Computed values

KNaMoO₂F₄ (space group P4/nmm) was studied in r2SCAN, where its computed bandgap equals 1.97 eV.

Within r2SCAN+rVV10, the potassium thallium neptunium telluride KTl₃Np₂Te₆ (space group C2/m) is found to have a computed bandgap of 0.00 eV.

the chromium tantalum selenide CrTaSe₅ (space group P2₁/m) was studied in HSE06, where its computed bandgap equals 0.00 eV.

Within r2SCAN+U, the cesium silver neptunium iodide Cs₂AgNpI₆ (space group P-3m1) is found to have a computed bandgap of 2.67 eV.